DFT results

| compound | symmetry | system | functional | remark | net spin magnetisation per cell [Bohr magnetons] | largest atomic spin magnetic moment [Bohr magnetons] |
|---|---|---|---|---|---|---|
| NiNaAsO4 | P-1 | neutral missing As atom (v_As), supercell of 42 atoms | r2SCAN | - | 13 | 1.722 |
| Na2CdSnO4 (sodium cadmium tin oxide) | P2/m | N at the O position (N_O) (next to 1 Cd, 3 Na and 2 Sn), site fraction 1/16 | PBEsol | - | 1 | 0.491 |
| alpha-SrSiO3 | - | Ge at the O position (Ge_O) (site 4 of 5), site fraction 1/18 | r2SCAN+D3(BJ) | - | 2 | 0.527 |
| alpha-cristobalite GeO2 | P41212 | Ir substituting for Ge, 1 in 8 | r2SCAN | - | 3 | 1.857 |
| alpha-V2O5 | Pmmn | H substituting for O (1-fold site), 10% H | PBEsol+U | - | 1 | 0.768 |
| titanite-type CaGe2O5 | C2/c | K at the Ca position (K_Ca), site fraction 1/4 | r2SCAN+D3(BJ)-ATM | - | 1 | 0.698 |
| CdCu2SiS2Se2 | C2 | Bi at the Cd position (Bi_Cd), site fraction 1/4 | PBEsol | doubtful | 0.222 | 0.057 |
| NbNaKOF5 | P4/nmm | neutral missing Na atom (v_Na), supercell of 36 atoms | BLYP | - | 1 | 0.274 |